First-principles data

Within LAK on r²SCAN geometries, an In atom (bonded to 5 O; 3.69 Å from the defect) at interstitial H (charge -1; as H on metal; nearest metals Ga at 1.6 Å, Ga at 1.8 Å, Ga at 2.6 Å, Zn at 2.7 Å and Zn at 3.4 Å) in low-density amorphous InGaZnO4 (5.24 g/cm³) (remark: such values missed their lab check, which had only other elements; a learned potential made the glass; usually not the lowest form at this charge) is found to have a QCC C_Q for In-115 of -251 MHz.